Calculated properties

| Formula | Space group | Case | Functional | Transition-state energy for splitting H2O by a learned potential, which relaxed the structures [eV] | Adsorption energy of whole H2O by a learned potential, which relaxed the structures [eV] | Energy of H2O's fragments side by side by a learned potential, which relaxed the structures [eV] |
|---|---|---|---|---|---|---|
| CuZnP | No. 62 | (001) surface plane | PET-MAD | 0.15 | -0.51 | 0.05 |
| Pt$_5$Au | No. 12 | (001) surface plane | PET-MAD | 0.36 | -0.59 | 0.13 |